Within r2SCAN molecular dynamics, the recoil ejection of SiCl2 from the surface of surface formed when 8.5 Cl atoms per nm² are added to clean Si(100) with p(2×2) dimer buckling (kick along the outward normal to the group SiCl2 as a whole, which has 2 Si-Si bonds to the surface and whose Si lies 3.57 Å below the highest atom, 1.18 nm² cell at 0 K, one trajectory after a recoil of 6.226 eV) is found to have a backward pull on the SiCl2 unit 401.81 fs into the trajectory of 0.01 eV/Å, a backward pull on the SiCl2 unit 489.25 fs into the trajectory of -0.06 eV/Å and a backward pull on the SiCl2 unit 572.72 fs into the trajectory of 0.02 eV/Å.